Calculated properties

reaction Ir(acac)* + O* → Ir* + CH3C(O)2CHC(CH3)O* on Ir(211), acac: acetylacetonate; harmonic transition-state theory on r2SCAN+rVV10//rev-vdW-DF2 (remark: the same calculation in rev-vdW-DF2 missed its lab check on barriers; the barrier may be too low, as DFT didn't follow the whole path; only an estimate, as no saddle converged); log10 of the forward rate constant in s⁻¹ (200 °C, per site at unit coverages) -5.0; log10 of the forward rate constant in s⁻¹ (300 °C, per site at unit coverages) -1.7; log10 of the forward rate constant in s⁻¹ (400 °C, per site at unit coverages) 0.5; log10 of the backward rate constant in s⁻¹ (300 °C, per site at unit coverages) 9.5
gaseous HfCp(OMe)3, name: (cyclopentadienyl)trimethoxohafnium; ωB97M-V//ωB97X-D3(BJ) (remark: not checked against measurements); vertical ionization energy 8.84 eV; adiabatic ionization energy 8.07 eV
Ru$_2$Al$_3$ in I4/mmm, Ru vacancy; r2SCAN; relaxation volume (245-site supercell) -1.5 Å³; distance from the vacant site to the nearest Al atom 2.42 Å
trimethyl gallium adsorbed on the bare (110) facet of InP, molecular adsorbate, areal density 0.68 nm⁻²; r2SCAN+rVV10 (remark: this method missed its lab check; at best metastable, as a reacted form is lower in r2SCAN+rVV10); adsorption energy (negative if bound) -1.24 eV
the gas-phase dissociative electron attachment e⁻ + ZrCl(NH2)2 → Zr(NH2)2⁻ + Cl; PBE0-D3(BJ)//ωB97X-D3(BJ) (remark: not checked against measurements); thermochemical threshold energy at 0 K 5.03 eV
wurtzite GaN in P63mc, vacancy of Ga next to a vacancy of N, charge +3, spin 3/2, about Cs symmetry, nucleus: Ga with 4 N at 1.93 to 1.95 Å, 1.94 Å from the atom with the most spin, mean of 2 alike; DD-PBE0 on HSE06 geometries (remark: a state with opposed spins is lower; the ground state is unsure); quadrupole coupling eQVzz/h of ⁶⁹Ga 12.7 MHz; net spin on the atom (in its Voronoi cell) -0.004 electrons
bare Ru(0001) versus AlN(0001), with NH2 on three in four of the top Al atoms and NH3 on the rest, initial uptake of tricarbonyl(trimethylenemethane)ruthenium after the inhibitor acetic acid (100 Pa; a layer with a one-molecule gap in each cell wherever it stays), precursor at 10 Pa; transition-state theory on optB88-vdW//r2SCAN+rVV10 (no better than guessing on published processes) (remark: r2SCAN+rVV10 missed its lab check on sticking probabilities; first steps on ideal surfaces, not a film's selectivity; this approach missed its lab check on selectivity; uptake on AlN may be too low; uptake on Ru(0001) is rough); log10 of the uptake rate on Ru(0001) over that on AlN (150 °C) -8.5; log10 of the uptake rate on Ru(0001) over that on AlN (250 °C) -7.2; log10 of the uptake rate on Ru(0001) over that on AlN (350 °C) -6.3
the product complex of the gas-phase ligand exchange WF6 + AlCl3 → WClF5 + AlCl2F, singlet; ωB97X-D3(BJ); entropy at 298 K and 1 bar relative to the separated reactants -164.2 J/(mol K); F-Al distance (additional bond between the two reactants) 1.77 Å; F-Al Mayer bond order (additional bond between the two reactants) 0.68; total Hirshfeld charge on the first reactant's atoms -0.05 e
adsorbed atomic Mo on Si-terminated, (112)-oriented tetragonal MoSi$_2$ predosed with O to a coverage of 12.1 × 10¹⁴ atoms/cm², in-plane cell area 1.24 nm²; RPBE//rev-vdW-DF2 (remark: the same calculation in rev-vdW-DF2 missed its lab check on clean surfaces; the surface itself rearranges; the layer rearranges into a higher form than its reference, and a lower one may exist; an adsorbed atom has sunk below the surface; the layer has a lower arrangement that the search missed; may include a further rebuilding of the surface); formation energy (against Mo(s)) 0.65 eV; change in adsorption energy from the clean surface (positive if weaker) 0.17 eV
Ta3Br7 in Cmce; optB88-vdW//rev-vdW-DF2 (remark: not checked against measurements); harmonic free energy of formation at 200 °C (from solid Ta and Br2 gas at 1 bar) -0.866 eV/atom; harmonic free energy of formation at 300 °C (from solid Ta and Br2 gas at 1 bar) -0.807 eV/atom; harmonic free energy of formation at 400 °C (from solid Ta and Br2 gas at 1 bar) -0.749 eV/atom
non-crystalline In–Ga–Zn oxide with [In]:[Ga]:[Zn] = 1:2:1, Ga atom (neighbours O at 1.86, 1.97 and 1.99 Å; nearest metal Zn at 3.16 Å; 1.67 Å from the defect) with the most spin in its sphere at an O vacancy (charge +1; the missing O was bonded to 3 Ga; nearest metals Ga at 1.7 Å, Ga at 2.7 Å, Ga at 3.2 Å, Zn at 3.3 Å and Zn at 3.4 Å); HSE06 on r2SCAN geometries (remark: not checked against measurements; a learned potential made the glass; this method's Ga and In couplings were 30 to 70% too small in two measured radicals; the isotropic part lacks core polarization; this form is never the stable one in HSE06); isotropic ⁶⁹Ga hyperfine coupling 4026 MHz; principal ⁶⁹Ga hyperfine value (smallest in size) 3954 MHz; principal ⁶⁹Ga hyperfine value (middle in size) 3955 MHz; principal ⁶⁹Ga hyperfine value (largest in size) 4170 MHz
bare W(110), inhibitor layer of thiophene (bound by thiophene → C4H4S*), 1.48 nm² cell; optB88-vdW//r2SCAN+rVV10 (remark: r2SCAN+rVV10 missed its lab check on layers' densities and losses); saturation coverage (until sites run out or further molecules gain over 2.0 eV less than the first) 2.7 molecules per nm²
Al$_{0.83}$Sc$_{0.17}$N, layered hexagonal, buckling suppressed by constraint, Lu dopant on 4.17% of cation sites, unstressed, disorder represented by a single Al$_{38}$Sc$_8$Lu$_2$N$_{48}$ quasirandom cell; HSE06 on r2SCAN+rVV10 geometries (remark: this method missed its lab check); calculated band gap (counting any defect levels) 3.4 eV
a 2-atom W cluster on monolayer MoTe2, lowest form found, unreacted with the surface; HSE06+D3(BJ)//r2SCAN+rVV10 (remark: the same calculation in r2SCAN+rVV10 missed its lab check; an atom lies within the surface; includes the cost of raising sunken adatoms to the surface; rests on an intact structure that is metastable against reacting with the surface); binding energy per atom against isolated adatoms (positive if bound) -2.61 eV; energy to detach one atom as an isolated adatom -5.21 eV
C at the asymmetric 61.9° grain boundary (1 -5 5)/(-7 -1 1) (Σ17) in bcc Mo, putative ground state, 5.64 solutes/nm²; PBEsol (remark: not checked against measurements; a lower structure may exist); segregation energy from its most stable site in bulk Mo (negative if bound) (mean per solute atom) -2.11 eV
gaseous nitrosyl fluoride (FNO), N atom (bonded to O and F), free molecule; r2SCAN+rVV10; bond length N-O 1.13 Å; bond length N-F 1.54 Å